Computed values

According to r2SCAN, Al3N2P (space group No. 156) (+3% shear, axes [0001] and [11-20]) has an average nearest-neighbor distance of 1.963 Å, a smallest first-neighbour distance of nitrogen of 1.887 Å and a distance from N to its farthest first-shell neighbor of 1.998 Å.
According to PBEsol, Ba2Mg2SeS3 (space group Pmm2) (remark: without LO-TO splitting) has a top zone-centre optical mode of 343 cm⁻¹.
According to r2SCAN, BiIn3Sb4O12 (space group No. 1) (remark: doubtful: the cell and its end members may not have kept one structure) has a mixing energy relative to BiSbO3 and InSbO3 in the Pna21 structure of 16.75 meV atom⁻¹.
At the SG4 level, CuIr3Sr2 (space group No. 166) shows a formation energy of -0.11 eV/atom.
At the HSE06 level, CaB2Te4 (space group No. 66) shows a calculated band gap of 0.73 eV.
At the OFR2 level, NbZrHf2N4 (space group No. 156) shows a mean density of states in a window of roughly ±0.2 eV centred on E_F of 0.354 states/eV per atom.
According to SCAN+rVV10, Ge2CSi5 (space group No. 82) has a V/N of 17.4 Å^3/atom.
According to HSE06, NiAu2ScB (space group No. 123) has a mean density of states in a window of roughly ±0.2 eV centred on E_F of 0.378 states/eV per atom.
According to r2SCAN, CdCuHf (space group No. 129) has a crystallographic density D_x of 10.57 g/cm³, an average nearest-neighbor distance of 2.691 Å, an a of 4.176 Å, a c of 6.383 Å and an average Cd-site bond length (9 nearest neighbors) of 2.810 Å.
According to rVV10, YPSe4 (space group No. 2) (pressurized to 1 GPa) (remark: without LO-TO splitting) has a top zone-centre optical mode of 432 cm⁻¹.
At the HSE06 level, LiAg2Al3O6 (space group C2/m) (on the lattice of LiAg2Ga3O6) shows a calculated E_g^dir of 3.125 eV.
At the r²SCAN+SOC level, Cu3HfSe3S (space group No. 160) shows a V/N of 22.6 Å^3/atom.
According to r2SCAN, BiZnSr2As (space group No. 36) has a formation energy of -1.01 eV/atom.
According to PBEsol, MnFeZnAl3 (space group I4/mmm) (on the lattice of MnFeAgAl3) has a mean density of states in a window of roughly ±0.4 eV centred on E_F of 0.763 states/eV per atom, a DOS spin polarization near E_F of -48.34 % and a highest spin moment of any atom of 1.959 Bohr magnetons.
According to PBEsol, GaNi2Cd (space group No. 123) has a Debye temperature derived from elastic moduli of 327.4 K.
At the PBEsol level, GaRbBr6 (space group No. 1) shows an arithmetic mean of the Voigt and Reuss shear moduli of 2.36 GPa, a Hill-averaged Young's modulus of 6.17 GPa, a ν_VRH of 0.309, a longitudinal sound speed in the polycrystalline material of 1.570 km/s and a transverse acoustic velocity v_T in polycrystalline form of 0.825 km/s.
At the r2SCAN level, Bi2Ba2O5 (space group No. 46) shows a calculated E_g^dir of 2.114 eV.
According to r2SCAN, SnPb4Te5 (space group No. 71) has a V/N of 34.4 Å^3/atom.
According to HSE06, W5Nb4 (space group No. 164) (remark: without LO-TO splitting) has a top zone-centre optical mode of 249 cm⁻¹.
At the PBEsol level, Sn2GeSeS2 (space group Cm) shows an average distance between Se and its 6 nearest neighbours of 2.862 Å and an average distance between S and its 6 nearest neighbours of 2.857 Å.
Experiment gives AlN (wurtzite, P63mc) a refractive index of 2.25 (at 400 nm). At the HSE06+BSE level, B1 aluminium nitride shows a 589 nm refractive index with excitonic contributions included of 2.391.
At the PET-MAD-S 1.6 (machine-learned potential) level, TiZr2Ru (space group I4/mmm) shows a V/N of 19.0 Å^3/atom.
At the HLE16 level, PbTa2O6 (lead metatantalate) (space group No. 123) (+1.5% strain applied along the [001] axis) shows a calculated E_g^dir of 2.439 eV.
According to r2SCAN, NiCu3Ru4P4 (space group No. 215) has a lowest zone-center optical phonon frequency (negative if imaginary) of 105.7 cm⁻¹.